{"formula": "a-Ga-Zn-O (cation ratio Ga:Zn = 1:1)", "case": "Ga atom (neighbours O at 1.81, 1.85, 1.91 and 1.94 Å; nearest metal Ga at 2.87 Å; 3.19 Å from the defect) at interstitial H (charge 0; as H on metal; nearest metals Zn at 1.8 Å, Zn at 1.9 Å, Ga at 2.5 Å, Ga at 3.2 Å and Zn at 3.5 Å)", "xc": "r²SCAN", "remark": "a learned potential made the glass; the structure isn't a minimum in HSE06; this method's Ga and In couplings were 30 to 70% too small in two measured radicals; the isotropic part lacks core polarization; this form is never the stable one in HSE06", "Fermi contact term of the ⁶⁹Ga nucleus [MHz]": -24.4, "smallest-magnitude principal value of the ⁶⁹Ga hyperfine tensor [MHz]": -23.2, "principal value of A(⁶⁹Ga) with the second-largest magnitude [MHz]": -24.8, "largest-magnitude principal value of the ⁶⁹Ga hyperfine tensor [MHz]": -25.1}
{"formula": "a-In–Ga–Zn–O with cation ratio In:Ga:Zn = 4:1:1", "case": "Ga atom (neighbours O at 1.79, 1.82 and 1.87 Å; nearest metal Zn at 2.74 Å; 1.77 Å from the defect) with the most spin in its sphere at an O vacancy (charge +1; the missing O was bonded to 1 In, 1 Ga and 2 Zn; nearest metals Ga at 1.8 Å, In at 2.3 Å, Zn at 2.3 Å, Zn at 2.5 Å and Zn at 3.4 Å)", "xc": "r²SCAN", "remark": "not checked against measurements; a learned potential made the glass; it may ionize in a larger cell; this method's Ga and In couplings were 30 to 70% too small in two measured radicals; the isotropic part lacks core polarization; this form is never the stable one in HSE06", "Fermi contact term of the ⁶⁹Ga nucleus [MHz]": 1543, "smallest-magnitude principal value of the ⁶⁹Ga hyperfine tensor [MHz]": 1480, "principal value of A(⁶⁹Ga) with the second-largest magnitude [MHz]": 1482, "largest-magnitude principal value of the ⁶⁹Ga hyperfine tensor [MHz]": 1668}